Calculated properties

W2HfSi2C5 (space group P3m1, #156), in the W2TiSi2C5 lattice | SCAN+rVV10 | density of states within about 0.2 eV of the Fermi level: 0.472 states/eV per atom
Ag3PS4 (space group P-43m) | hybrid DFT (HSE06) | lowest optical phonon at the zone centre (negative if imaginary): 18.65 cm⁻¹
PbTi2SnO6 (space group Amm2, #38), under biaxial strain of +1.2% in the (001) plane | DFT (PBEsol) | lowest optical phonon at the zone centre (negative if imaginary): 60.60 cm⁻¹
MnPd3 (space group Pm-3m, #221), in the MnNi3 lattice | hybrid DFT (HSE06) | theoretical band gap: 0.00 eV
ScAgS2 (space group C2) | DFT (PBEsol) | volume: 18.8 Å³/atom
PdCu4Sb (space group F-43m, #216) | hybrid DFT (HSE06) | theoretical band gap: 0.00 eV
kusachiite (Bi2CuO4) | DFT (r2SCAN) (remark: not the ground state) | magnetic moment: 0.14 μB/atom
Ta3W5 (space group Cmmm, #65) | SCAN | density of states within about 0.2 eV of the Fermi level: 0.436 states/eV per atom
InZn (space group Fd-3m, #227) | DFT (LDA) | volume: 19.7 Å³/atom
ordered Sc0.5Ga0.5N (space group P4/nmm, #129), in the ScInN2 lattice | DFT (LDA) (remark: doubtful: a control may not isolate what it is meant to, or may not be quite as described) | theoretical band gap: 0.67 eV
NbCd3 (space group Pm-3m, #221), in the NbIr3 lattice | PBEsol+DMFT | theoretical band gap: 0.00 eV
Cs2PtCl2Br2 (space group Pmm2) | DFT (LDA) (remark: doubtful: it includes the strain energy of another functional's geometry) | formation energy: -1.45 eV/atom
CaMgGa2 (space group Fm-3m, #225) | DFT (r2SCAN) | density: 4.004 g/cm³ | mean distance to the nearest neighbour: 3.017 Å | lattice constant a: 6.966 Å | mean distance from the Ga site to its 8 nearest neighbours: 3.017 Å
Ga2CS (space group I-42d, #122) | DFT (PBEsol) (remark: without LO-TO splitting) | highest zone-center phonon: 695 cm-1
VW2CN2 (space group Amm2) | PET-OMAD-S (machine-learned potential) (remark: without LO-TO splitting) | highest zone-center phonon: 692 cm-1
Y2CoCuC (space group P4/mmm), on the lattice of Y2CoPdC | DFT (PBEsol) | resistivity times mean free path, ρλ (in the basal plane): 19.86 10⁻¹⁶ Ω m² | resistivity times mean free path, ρλ (along c): 10.69 10⁻¹⁶ Ω m²
TiWCAs (space group P63mc, #186) | DFT (LDA) | volume: 12.7 Å³/atom
Bi3S3O2 (space group I4/mmm, #139), under biaxial strain of +2.4% in the (001) plane | HSE06+D3(BJ) | lowest optical phonon at the zone centre (negative if imaginary): -47.74 cm⁻¹
MnS (space group Cmc21, #36) | PBEsol+U | largest spin moment on one atom: 4.360 μB [experiment: MnS (α, Fm-3m): ordered moment 5 μB (for Mn, 4.2 K)]
Mg2AlGaAs2O2 (space group Pc, #7) | DFT (PBEsol) | highest zone-centre vibration of the computed cell: 589.8 cm⁻¹ | energy of mixing from MgGaAsO and MgAlAsO in the Pca21 structure: 0.602 meV/atom | hole mass (harmonic mean over directions): 1.302 m_e
Ba2LaZrO6 (space group C2/m, #12), [010] axis strained uniaxially by -2.4% | DFT (r2SCAN) | theoretical band gap: 0.00 eV
ZrPdTe4 (space group P-3m1, #164) | PET-OMat-S (machine-learned potential) | volume: 28.5 Å³/atom
InGa3NP2As (space group Pmm2), +3% biaxial strain in the (001) plane | DFT (r2SCAN) | lowest optical phonon at the zone centre (negative if imaginary): 81.66 cm⁻¹
ZrNiGe2 (space group P4/nmm, #129) | MACE-MPA-0 (machine-learned potential) | shear modulus (Hill average): 71.56 GPa | Young's modulus (Hill average): 178.2 GPa | elastic constant C11: 212.4 GPa | elastic constant C12: 85.16 GPa | elastic constant C13: 90.10 GPa | elastic constant C33: 127.2 GPa
Ni7Zn (space group Fm-3m, #225) | MACE-MPA-0 (machine-learned potential) (remark: without LO-TO splitting) | highest zone-center phonon: 283 cm-1
RbNa2H3 (space group Immm, #71), [001] axis strained uniaxially by +0.75% | hybrid DFT (HSE06) (remark: without LO-TO splitting) | highest zone-center phonon: 876 cm-1
rutile GeO2 (space group P42/mnm, #136), +2% [110] uniaxial strain, lateral dimensions fixed | B3LYP | theoretical smallest direct gap: 3.737 eV [experiment: unstrained GeO2 (rutile, P42/mnm): optical gap 5.35 eV (direct-allowed transition)]
LuCoC2 (space group Amm2, #38), shear strain of +0.75% between the [001] and [010] directions | SCAN+rVV10 (remark: doubtful) | mean Fermi velocity: 2.546 10⁵ m/s
Hf2S (space group P63/mmc, #194) | DFT (r2SCAN) (remark: without LO-TO splitting) | highest zone-center phonon: 320 cm-1
WPt3 (space group Pm-3m, #221) | EAM (force field) | lowest optical phonon at the zone centre (negative if imaginary): 83.61 cm⁻¹
Rb2V2Br3Cl3 (space group Pm, #6) | DFT (r2SCAN) (remark: not the ground state; doubtful: two programs disagree under PBEsol) | magnetic moment: 0.60 μB/atom
TlCdRhCl6 (space group P312) | hybrid DFT (HSE06) | lowest optical phonon at the zone centre (negative if imaginary): 30.08 cm⁻¹